First-principles data

When the reaction O-H* + Co(iPr-amd)2 → O-Co(iPr-amd)* + HiPr-amd (Co(iPr-amd)2 = bis(N,N'-diisopropylacetamidinato)cobalt) on methylated amorphous SiO2 (a model of SiOCH), with 2.8 Si-CH3 and 1.4 OH per nm² (1.45 nm² cell) is calculated with r2SCAN+rVV10 (remark: not checked against measurements; one patch of a glass that a learned potential made; the slab may have a lower form), the reaction energy (from the separated reactants to the adsorbed products) is -1.65 eV, the reaction energy (from the separated reactants to the separated products) is -0.41 eV and the desorption energy of the gaseous product is 1.25 eV.
We ran r2SCAN+rVV10 on the reaction O-H* + HfCl4 → O-HfCl3* + HCl at a full inhibitor layer of p-toluidine (bound by toluidine + OH* → C7H8N* + H2O; 4.2 per nm²) on amorphous HfO2 with 6.7 OH per nm² (1.19 nm² cell) (remark: an unconfirmed saddle; one patch of a glass that a learned potential made; other bonds change too) and found that its Bader charge of the reacting H atom at the transition state is 0.45 e, its Bader charge of the reacting Hf atom at the transition state is 2.53 e and its Bader charge of the reacting Cl atom at the transition state is -0.51 e.
When the reaction [C6H6N]* + MoO2Cl2 → Cl* + [C6H6N]MoO2Cl* at a full inhibitor layer of aniline (bound by aniline → C6H6N* + ½ H2; 4.0 per nm²) on (0001) face of ruthenium with atomic oxygen adsorbed in one of every four hcp hollows (2×2 periodicity) (1.76 nm² slab cell, gas phase at 10 Pa) is calculated with transition-state theory on r2SCAN+rVV10 (remark: not checked against measurements; from a constrained structure, not a true saddle; the product can fall back, so it assumes a further step that takes 1 s; with estimated vibrations), the log10 of the net rate per site in s⁻¹, ignoring competing reactions (250 °C) is -19.4, the log10 of the net rate per site in s⁻¹, ignoring competing reactions (400 °C) is -18.1 and the log10 of the net rate per site in s⁻¹, ignoring competing reactions (550 °C) is -17.2.
We ran r2SCAN+rVV10 on the reaction Al(iBu)3 → C12H26Al* + H* (by C-H scission; Al(iBu)3 = triisobutylaluminium) at a full inhibitor layer of butanethiol (bound by BuSH → C4H9S* + ½ H2; 5.9 per nm²), less one molecule per cell, on bare Mo(110) (1.54 nm² cell) (remark: an unconfirmed saddle) and found that its Bader charge of the reacting C atom at the transition state is -0.24 e and its Bader charge of the reacting H atom at the transition state is -0.22 e.
We ran r2SCAN+rVV10 on the reaction N-H* + HfCp(NMe2)3 → N-Hf(NMe2)3* + CpH (HfCp(NMe2)3 = (cyclopentadienyl)tris(dimethylamido)hafnium) on TiN(111):NH (one NH in each N site of the next layer to grow) (0.93 nm² supercell) (remark: this method missed its lab check on barriers; crowded by its periodic images) and found that its activation barrier (from the adsorbed state) is 2.16 eV and its transition-state energy (relative to the separated reactants) is 1.22 eV.
We ran ωB97M-V//r2SCAN+rVV10 on the reaction O-H* + ZnEt2 → O-ZnEt* + C2H6 (ZnEt2 = diethylzinc) at a full inhibitor layer of aniline (bound by aniline + OH* → C6H6N* + H2O; 4.5 per nm²), less one molecule per cell, on amorphous Al$_2$O$_3$ with 7.2×10¹⁴ OH/cm² (1.11 nm² supercell) (remark: not checked against measurements; one patch of a glass that a learned potential made; the slab has a lower form) and found that its transition-state energy (relative to the separated reactants) is 0.25 eV, its shift of the transition-state energy by the inhibitor (inhibited less uninhibited surface, each at its best site) is 0.82 eV, its reaction energy (from the separated reactants to the adsorbed products) is -1.42 eV and its reaction energy (from the separated reactants to the separated products) is -1.54 eV.
We ran optB88-vdW//r2SCAN+rVV10 on (cyclopentadienyl)tris(dimethylamido)hafnium adsorbed on a full inhibitor layer of butanethiol (bound by BuSH → C4H9S* + ½ H2; 6.1 per nm²) on bare (110) face of tungsten (1.48 nm² supercell) (remark: not checked against measurements) and found that its molecular adsorption energy (negative if bound) is -0.73 eV.
We ran optB88-vdW//r2SCAN+rVV10 on HfCl4 adsorbed on a full inhibitor layer of phenylphosphonic acid (bound by PhPO3H2 → PC6H6O3* + ½ H2; 4.7 per nm²), less one molecule per cell, on bare (111) face of copper (1.48 nm² supercell) (remark: not checked against measurements; it binds more strongly between the inhibitors) and found that its molecular adsorption energy (negative if bound) is -0.73 eV.
We ran rev-vdW-DF2//r2SCAN+rVV10 on the reaction Ru(PhEt)* + H2 → Ru(PhEt)(H2) (which leaves the surface, with the co-reactant's H-H bond parted) on amorphous Si3N4 with 4.3 NH2 and 4.3 NH per nm², carrying the product of Ru(PhEt)(Et-chd) → Ru(PhEt)* + Et-chd (1.16 nm² supercell) (remark: not checked against measurements; a higher saddle may lie on the way; a lower path may exist; a spin crossing wasn't calculated; its edge-sharing tetrahedra may be unusually reactive; its electronic state is in doubt; one patch of a glass that a learned potential made; the precursor's own reaction is doubtful; the reference surface relaxed to a lower form; the slab has a lower form; the surface rearranged as it relaxed) and found that its transition-state energy (relative to the separated reactants) is 0.34 eV.
We ran transition-state theory on r2SCAN+rVV10 on the reaction Ru(chd)(CO)3 → C9H7O3Ru* + H* (by C-H scission; Ru(chd)(CO)3 = tricarbonyl(1,3-cyclohexadiene)ruthenium) on native-oxide model for ruthenium consisting of a disordered RuO$_2$ layer on Ru(0001) with 3.8 OH per square nanometre (1.57 nm² slab cell, gas phase at 10 Pa) (remark: this method missed its lab check on sticking probabilities; a by-product's leaving isn't counted; a lower, reacted state exists; one patch of a glass that a learned potential made; the product can fall back, so it assumes a further step that takes 1 s; with estimated vibrations) and found that its log10 of the net rate per site in s⁻¹, ignoring competing reactions (150 °C) is -3.5, its log10 of the net rate per site in s⁻¹, ignoring competing reactions (250 °C) is -3.3, its log10 of the net rate per site in s⁻¹, ignoring competing reactions (350 °C) is -3.8 and its log10 of the net rate per site in s⁻¹, ignoring competing reactions (450 °C) is -5.4.
We ran transition-state theory on optB88-vdW//r2SCAN+rVV10 on the reaction [C4H9S]* + HfCl4 → Cl* + [C4H9S]HfCl3 at a full inhibitor layer of butanethiol (bound by BuSH → C4H9S* + H*; 3.6 per nm²), less one molecule per cell, on CoSi$_2$(111) terminating in a Si-Co-Si sandwich layer, without adsorbates (1.10 nm² slab cell, gas phase at 10 Pa) (remark: not checked against measurements; with estimated vibrations) and found that its Arrhenius activation energy of the reaction from the adsorbed state (250 °C) is 0.54 eV, its log10 of the rate constant of the reaction from the adsorbed state in s⁻¹ (250 °C) is 7.4, its log10 of the reverse rate constant in s⁻¹ (250 °C) is 12.0, its Arrhenius activation energy of desorption of the gaseous product (250 °C) is 1.40 eV, its log10 of the rate constant of desorption of the gaseous product in s⁻¹ (250 °C) is 5.6 and its log10 of the reaction probability per collision (250 °C) is -8.6.
We ran transition-state theory on optB88-vdW//r2SCAN+rVV10 on the reaction Hf(NMe2)4 → C8H23HfN4* + H* (by C-H scission; Hf(NMe2)4 = tetrakis(dimethylamido)hafnium) at a full inhibitor layer of butanethiol (bound by BuSH → C4H9S* + ½ H2; 6.5 per nm²), less one molecule per cell, on bare NiAl(110) (0.92 nm² cell, gas at 10 Pa) (remark: not checked against measurements; a lower path may exist; a surface atom is drawn up, over an unknown barrier; from a constrained structure, not a true saddle; the reference layer relaxed to a lower form; with estimated vibrations) and found that its log10 of the rate constant of the reaction from the adsorbed state in s⁻¹ (250 °C) is -33.6.
When the reaction C2H5O* + H2O → EtOH + OH* at a full inhibitor layer of ethanol (bound by EtOH → C2H5O* + H*; 5.1 per nm²) on bare C54-TiSi2(001) (1.57 nm² cell) is calculated with r2SCAN+rVV10 (remark: the reference surface relaxed to a lower form; the saddle may be that of another motion; the slab has a lower form; the surface rearranged as it relaxed), the H-O distance at the transition state (a bond that the reaction forms) is 1.77 Å, the O-H distance at the transition state (a bond that the reaction breaks) is 0.98 Å, the O-Ti distance at the transition state (a bond that the reaction breaks) is 1.85 Å, the lower bound on the transition state's imaginary frequency is 53 cm-1 and the zero-point correction to the transition-state energy (relative to the separated reactants) is 0.08 eV.
When bis(ethylcyclopentadienyl)ruthenium adsorbed on a full inhibitor layer of (dimethylamino)trimethylsilane (bound by SiMe3(NMe2) + H* → SiC3H9* + C2H7N; 2.8 per nm²) on hydroxylated (0001) surface of wurtzite ZnO with 5.6 bridging OH groups per nm² (1.44 nm² supercell) is calculated with optB88-vdW//r2SCAN+rVV10 (remark: not checked against measurements; the polar slab has an unscreened field), the molecular adsorption energy (negative if bound) is -0.67 eV.